Computed values

crystal, space group, method, magnetic moment [μB per atom]
Cs2 F6 Re1, P-3m1, r²SCAN, 0.00
Bi1 F5 Sn1, P21/c, r2SCAN+rVV10, 0.00
La2 Ni1 S6 Sn1, C2/m, r2SCAN+rVV10, 0.00
ordered Ta0.5Nb0.5Ir3, P4/mmm, r²SCAN, 0.00